Calculated properties

Calculations on Cu<sub>2</sub>MgIn<sub>2</sub>S<sub>5</sub> (Cm, #8) with the Bethe-Salpeter equation for an X-ray absorption spectrum (on r²SCAN's bands) (remark: at one of S's 5 sites) yield a BSE absorption cross-section at the first S K-edge peak of 0.28 Mb.
With r²SCAN, from the elastic constants, we obtain for Ca<sub>2</sub>Sn<sub>3</sub>O<sub>8</sub> (C2/m, #12) a polycrystalline longitudinal sound velocity of 6.05 km/s, a transverse elastic wave velocity v<sub>t</sub> of the polycrystalline material of 3.14 km/s and a Debye temperature θ<sub>D</sub> calculated from elastic constants of 430 K.
Calculations on Pb<sub>4</sub>RhSb<sub>3</sub>O<sub>13</sub> (R3m, #160) with DFT-r2SCAN yield a shear modulus G of 79 GPa and a modulus of elasticity in tension of 201 GPa.
Calculations on Ti<sub>5</sub>Mo<sub>3</sub> (R-3m, #166) with DFT-r2SCAN yield a shear modulus G of 47 GPa and a modulus of elasticity in tension of 129 GPa.
Calculations on WMo<sub>2</sub>O<sub>6</sub> (P2<sub>1</sub>/c, #14) with DFT-HSE06 yield a largest atom-resolved magnetic moment of 0.54 μB and a magnetic polarization J of 0.01 T.
With DFT-r2SCAN, we obtain for YFe4P12 (Im-3) a calculated density of 4.87 g/cc, a decomposition energy ΔE<sub>d</sub> (compound minus competing phases) of 31 meV per atom, an atomization energy per atom of 4.27 eV per atom and a density of states at the Fermi level of 0.37 per eV per atom.
Calculations on TiTa<sub>6</sub>Mo<sub>5</sub> (Cmmm, #65) with r²SCAN+rVV10 yield a calculated density of 13.45 g/cc, a decomposition energy ΔE<sub>d</sub> (compound minus competing phases) of 20 meV per atom, an atomization energy per atom of 7.23 eV per atom and a density of states at the Fermi level of 0.93 per eV per atom.
With G0W0 with spin-orbit coupling, we obtain for BiInSe (Pnma, #62) a computed band-gap energy of 0.7 eV.
Calculations on HgCd<sub>2</sub>O<sub>3</sub> (R-3m, #166) with DFT-r2SCAN yield an a-axis lattice thermal conductivity at room temperature (r2SCAN, phonon BTE) of 5.12 W m⁻¹ K⁻¹, a phonon thermal conductivity along b at room temperature from r²SCAN Boltzmann transport calculations of 5.12 W m⁻¹ K⁻¹, a phonon thermal conductivity along the c axis at room temperature from r2SCAN Boltzmann transport calculations of 6.95 W m⁻¹ K⁻¹, a cutoff MFP giving half of the total lattice thermal conductivity at room temperature by the BTE with the r2SCAN meta-GGA of 30.0 nm, an isotope-pure κ<sub>ph</sub> at room temperature, averaged over directions (BTE, r2SCAN) of 5.77 W m⁻¹ K⁻¹ and a four-phonon contribution to the total scattering rate of heat-carrying phonons at room temperature (BTE, r2SCAN) of 8.4 %.
With isotropic Eliashberg theory in r²SCAN, we obtain for BaNb<sub>4</sub>O<sub>6</sub> (P4/mmm, #123) a superconducting T<sub>c</sub> within the isotropic approximation to Eliashberg theory of 0.0 K.
With r²SCAN+rVV10, we obtain for MgHg2Se2S (Cmc21) a shear modulus G of 14 GPa and a modulus of elasticity in tension of 39 GPa.
With r²SCAN, from the optical spectrum, we obtain for Nb<sub>6</sub>RhPd (P4/mmm, #123) an intraband plasma energy ħω_p of 4.08 eV.
Calculations on NiMnP<sub>2</sub>O<sub>7</sub> (C2, #5) with r²SCAN+U yield a highest longitudinal piezoelectric charge constant of 11.0 pC/N, a largest e<sub>33</sub> over all crystal orientations of 0.58 C/m2, a maximum e<sub>31</sub>,f of 1.77 C/m2, a piezoelectric d coefficient for hydrostatic loading of 1.2 pC/N, an algebraically smallest principal piezoelectric strain constant under a polar-axis field of -0.16 pC/N and a maximum shear piezoelectric coefficient of 29.4 pC/N.
With Boltzmann equation in PET-MAD, on a structure that the potential relaxed and DFT didn't, we obtain for Ac2O3 (P-3m1) (temperature: 300) an orientationally averaged κ<sub>ph</sub> at room temperature from the BTE with MLIP force constants of 5.87 W m⁻¹ K⁻¹, a lattice thermal conductivity along the most conductive direction at room temperature from the Boltzmann transport equation with a machine-learned potential of 6.52 W m⁻¹ K⁻¹, a lowest principal lattice thermal conductivity (LTC) at room temperature from a phonon BTE calculation with a machine learning potential (MLP) of 4.57 W m⁻¹ K⁻¹, a κ<sub>ph</sub> anisotropy ratio (max/min, 300 K, MLFF + BTE) of 1.43, a MLIP-BTE average κ<sub>lat</sub> at room temperature with no isotope scattering of 5.88 W m⁻¹ K⁻¹ and an average phonon linewidth-to-frequency ratio at room temperature from the Boltzmann transport equation with a machine-learned interatomic potential of 2.23 %.
With DFT-r2SCAN, we obtain for the (111) surface of PtCu3 (Pm-3m) an E<sub>surf</sub> of 1.6 J/m².
With DFT-r2SCAN, we obtain for NiAl<sub>2</sub>(103) surface (I4/mmm, #139) (no spin) an E<sub>surf</sub> of 1.8 J/m².
With r²SCAN+rVV10, we obtain for PbAl<sub>2</sub>S<sub>4</sub>(001) surface (Cccm, #66) an E<sub>surf</sub> of 0.4 J/m².
Calculations on half-Heusler HfCoBi (F-43m, #216) with r²SCAN+rVV10 yield a V/N of 19 Å³ per atom.
Calculations on AgAl3As2Te2 (P-4m2) with HSEsol yield an ion-clamped dielectric constant of 7.84, a lowest zone-center optical phonon frequency of 36 cm-1 and a wavenumber of the highest vibrational mode at the Brillouin zone center with TO–LO splitting of 387 cm-1.
With r²SCAN+rVV10, we obtain for Ac<sub>3</sub>PbC (Pm-3m, #221) a K<sub>0</sub> of 55 GPa.
With r²SCAN with independent particles and HSE06's gap, we obtain for YScO<sub>2</sub>(O<sub>2</sub>) (Cm, #8) an Abbe number (ν<sub>d</sub>) of 43.6, a spread of the absorption onset energy E<sub>onset</sub> between polarisations of 0.02 eV, an ion-clamped dielectric constant within the independent-particle approximation (IPA) of 3.83, a theoretical maximum solar cell efficiency for a film 500 nm thick of 0.0 % and an absorption coefficient at 589 nm of 0.00 per μm.
With DFT-r2SCAN, we obtain for the (100) face of Ta<sub>2</sub>O<sub>5</sub> (ditantalum pentoxide) (C2, #5) (remark: perhaps lowered by a distortion) an E<sub>surf</sub> of 0.3 J/m².
Calculations on Na8Ag3 (R-3m) with r²SCAN+rVV10, from the optical spectrum yield an intraband plasma energy ħω_p of 4.68 eV.
Calculations on AgMg<sub>2</sub>AlTe<sub>4</sub> (I-42m, #121) with PBEsol, with the gap widened to HSE06's yield an ion-clamped dielectric constant (E<sub>g</sub> increased to the HSE06 value) of 6.0 and a total (electronic + ionic) dielectric constant with the gap shifted to that of HSE06 of 8.3.